Simulation summary

## InGa2AsSb2 (space group P3m1), (11-20) surface, 8.6 Å film
SevenNet-0 (machine-learned potential) results
surface energy σ: 0.37 J/m^2

## Cu2SrSb2(100) (space group P4/nmm, no. 129), 4.5 Å thick layer
r2SCAN results
surface energy σ: 0.59 J/m^2